Computed values

amorphous form of InGaZnO4, Zn atom (bonded to 5 O; 3.64 Å from the defect) at interstitial H (charge -1; as a hydroxyl; nearest metals Zn at 2.4 Å, Zn at 2.5 Å, Ga at 2.5 Å, Ga at 2.5 Å and In at 2.8 Å)
functional: r²SCAN
remark: such values missed their lab check; a learned potential made the glass; metals trap two of the electrons, and in HSE06 such forms are almost never as stable as charge +1
quadrupole coupling C_Q of ⁶⁷Zn: 31.2 MHz
field-gradient asymmetry η: 0.66